With PBEsol+DMFT, we obtain for SnGeTiO₆ [P312, No. 149] a largest long-lived d-shell local moment in the paramagnetic state of 0.000 μB and a largest instantaneous d-shell moment m_inst of 1.147 μB.
Calculations on Ta2VC3 [P-3m1] with PBEsol+DMFT yield a largest long-lived d-shell local moment in the paramagnetic state of 0.207 μB, a largest instantaneous d-shell moment m_inst of 1.773 μB and a m*/m_band of 1.142.
Calculations on MnCo [Pm3̄m, No. 221] (+2.4% biaxial strain in the (110) plane) with PBEsol+DMFT yield a largest long-lived d-shell local moment in the paramagnetic state of 3.316 μB and a largest instantaneous d-shell moment m_inst of 3.529 μB.
Calculations on Fe₂RuCo₃Ga₆ [C2/m, No. 12] with PBEsol+DMFT (remark: doubtful: the result may owe much to the strain of another method's geometry) yield a largest long-lived d-shell local moment in the paramagnetic state of 0.831 μB, a largest instantaneous d-shell moment m_inst of 1.884 μB and a m*/m_band of 1.906.
Calculations on ZrTiNSe [R3m, No. 160] (on the lattice of ZrTiCSe) with PBEsol+DMFT yield a largest long-lived d-shell local moment in the paramagnetic state of 0.218 μB, a largest instantaneous d-shell moment m_inst of 1.556 μB and a m*/m_band of 1.211.
Calculations on L10 NiFe [P4/mmm] (+3% uniaxial strain along [100]) with PBEsol+DMFT yield a largest long-lived d-shell local moment in the paramagnetic state of 2.303 μB and a largest instantaneous d-shell moment m_inst of 2.620 μB.
With PBEsol+DMFT, we obtain for Ru₆ZnSi [P4/mmm, No. 123] (on the lattice of Fe6ZnSi) a largest long-lived d-shell local moment in the paramagnetic state of 0.385 μB, a largest instantaneous d-shell moment m_inst of 1.595 μB and a m*/m_band of 1.343.
Calculations on MgLaRu₂Ge₂ [P4mm, No. 99] with PBEsol+DMFT yield a largest long-lived d-shell local moment in the paramagnetic state of 0.059 μB, a largest instantaneous d-shell moment m_inst of 1.432 μB and a m*/m_band of 1.067.
With PBEsol+DMFT, we obtain for HfTiSe₂Te₂ [P2/m, No. 10] a largest long-lived d-shell local moment in the paramagnetic state of 0.098 μB, a largest instantaneous d-shell moment m_inst of 1.507 μB and a m*/m_band of 1.113.
With PBEsol+DMFT, we obtain for FeMnNi [I4mm, No. 107] a largest long-lived d-shell local moment in the paramagnetic state of 1.050 μB, a largest instantaneous d-shell moment m_inst of 2.308 μB and a m*/m_band of 2.275.
With PBEsol+DMFT, we obtain for Sc₅FeSe₆ [P3̄1m, No. 162] (on the lattice of Sc5FeTe6) a largest long-lived d-shell local moment in the paramagnetic state of 2.882 μB and a largest instantaneous d-shell moment m_inst of 2.926 μB.
With PBEsol+DMFT, we obtain for SrNi2Si2N [I4/mmm] (+1% uniaxial strain along [100]) a largest long-lived d-shell local moment in the paramagnetic state of 0.043 μB, a largest instantaneous d-shell moment m_inst of 0.974 μB and a m*/m_band of 1.166.
With PBEsol+DMFT, we obtain for CdRhNiIn [F4̄3m, No. 216] a largest long-lived d-shell local moment in the paramagnetic state of 0.108 μB, a largest instantaneous d-shell moment m_inst of 1.090 μB and a m*/m_band of 1.316.
Calculations on Nb3W3Mo3Mn2Fe [Imm2] with PBEsol+DMFT yield a largest long-lived d-shell local moment in the paramagnetic state of 0.926 μB, a largest instantaneous d-shell moment m_inst of 1.977 μB and a m*/m_band of 1.522.
With PBEsol+DMFT, we obtain for Al₂Co₃RhNi₂ [Fmmm, No. 69] a largest long-lived d-shell local moment in the paramagnetic state of 0.927 μB, a largest instantaneous d-shell moment m_inst of 1.615 μB and a m*/m_band of 2.228.
Calculations on MgCo5 [P-62m] with PBEsol+DMFT yield a largest long-lived d-shell local moment in the paramagnetic state of 0.725 μB, a largest instantaneous d-shell moment m_inst of 1.569 μB and a m*/m_band of 2.275.